According to r2SCAN+rVV10, lutetium-doped Hf$_{0.5}$Zr$_{0.5}$O$_2$ in the polar Pca2_1 phase, Lu on 6.25% of cation sites with compensating V_O on 1.56% of O sites (epitaxially strained to the (111) plane of the polar phase at +2% biaxial strain, in its own lowest-energy orientation, single Hf$_{15}$Zr$_{15}$Lu$_2$O$_{63}$ SQS) has an average Bader charge per Lu atom of 2.21 e, an average Bader charge per Hf atom of 2.73 e, an average Bader charge per Zr atom of 2.69 e and an average Bader charge per O atom of -1.36 e.